{"formula": "K₂TlCl₃", "sg": "Immm", "case": "ε_biax = +1.5% in the (100) plane", "xc": "HSE06", "cell volume per atom [Å^3/atom]": 33}
{"formula": "LiRbHgTe", "sg": "F4̄3m", "xc": "r²SCAN", "cell volume per atom [Å^3/atom]": 32}
{"formula": "CuAl2-type FeGe₂", "case": "(110) in-plane biaxial strain of +2.4%, no out-of-plane cell relaxation", "xc": "HSEsol", "net magnetization [Bohr magnetons per atom]": 0.7}
{"formula": "CaZnW₂O₈", "sg": "I4̄", "xc": "vdW-DF-cx", "highest phonon frequency at q = 0 for the cell used in the calculation [1/cm]": 890.1}
{"formula": "SrGa₂Te₄", "sg": "Cccm", "xc": "PBEsol", "minimum optical phonon frequency ω_min at the Γ point (imaginary modes negative) [1/cm]": 34.38}
{"formula": "NaTaOCl₄", "sg": "C2", "case": "(100) in-plane biaxial strain of -2.4%, no out-of-plane cell relaxation", "xc": "rVV10", "E_strain [meV/atom]": 13.48, "⟨σ_∥⟩ (tension positive) [GPa]": -4.408}
{"formula": "Ca₂Au", "sg": "Cmce", "xc": "PBEsol", "E_form [eV per atom]": -0.5}
{"formula": "Co₂ZnSi", "sg": "Cmmm", "xc": "r²SCAN", "cell volume per atom [Å^3/atom]": 11}
{"formula": "Hf₂SiN", "sg": "P6₃/mmc", "xc": "BEEF-vdW", "remark": "without LO-TO splitting", "highest Γ-point phonon frequency [1/cm]": 513}
{"formula": "Ni₃Si", "sg": "Fm3̄m", "xc": "r²SCAN+rVV10", "remark": "doubtful: it includes the strain energy of another functional's geometry", "E_form [eV per atom]": -0.4, "measured": "Ni3Si (β', cubic, Pm-3m): formation enthalpy = -35.5 kcal/mol"}
{"formula": "Gd₃RbTl₂S₆", "sg": "C2/m", "xc": "PBEsol", "a [angstrom]": 6.971, "cell parameter along the b axis [angstrom]": 12.07, "unit-cell edge length c [angstrom]": 7.772, "D_calc [g/cm^3]": 6.164, "mean nearest-neighbor separation [angstrom]": 2.858, "interaxial angle β in the conventional cell [degrees]": 107.4}
{"formula": "KNaMgSiS₄", "sg": "I222", "xc": "r²SCAN", "average bond length from K to its 14 closest atoms [angstrom]": 3.367}
{"formula": "Ir4In4AlB", "sg": "C2/m", "xc": "PBEsol", "cell volume per atom [Å^3/atom]": 17}
{"formula": "Ti₃GaC₂", "sg": "P6₃/mmc", "xc": "HSE06", "remark": "without LO-TO splitting", "highest Γ-point phonon frequency [1/cm]": 692}
{"formula": "SrAuGe3", "sg": "I4mm", "xc": "HISS+SOC", "DOS within ~0.2 eV of E_F [states/eV per atom]": 0.176}
{"formula": "SrGa₂P₂", "sg": "R3̄m", "xc": "PBEsol", "B_0 [GPa]": 65}
{"formula": "V₄SnB₂Se", "sg": "P6̄m2", "xc": "HSE06", "calculated band gap [eV]": 0.0}
{"formula": "ordered In₀.₂₅Ga₀.₂₅Al₀.₅Sb", "sg": "Amm2", "xc": "PET-MAD-S 1.6 (machine-learned potential)", "B_0 [GPa]": 47}
{"formula": "ZrAgGa", "sg": "P6̄m2", "case": "in the unit cell of ZrAgAl", "xc": "PBEsol", "DOS within ~0.2 eV of E_F [states/eV per atom]": 0.690, "average v_F [10⁵ m/s]": 3.754, "direction-averaged ω_p [eV]": 4.018, "ħω_p,ab [eV]": 3.126, "bare c-axis plasma frequency ω_p,c [eV]": 5.374, "orientationally averaged ρλ figure of merit [10⁻¹⁶ Ω m²]": 13.18}
{"formula": "K2Na2SeTe", "sg": "P4mm", "xc": "HSE06", "calculated minimum direct band gap [eV]": 2.750}
{"formula": "Gd₂Si₂O₇", "sg": "C2/m", "xc": "MACE-MPA-0 (machine-learned potential)", "minimum optical phonon frequency ω_min at the Γ point (imaginary modes negative) [1/cm]": 71.39}
{"formula": "PtIn₂", "sg": "Fm3̄m", "xc": "PET-MAD-S 1.6 (machine-learned potential)", "E_form [eV per atom]": -0.6}
{"formula": "Al5Si", "sg": "P-62m", "xc": "PBEsol", "electron-phonon resistivity at 300 K [μΩ·cm]": 6}
{"formula": "Cd₂OS", "sg": "P3m1", "xc": "optPBE-vdW", "calculated band gap [eV]": 0.0}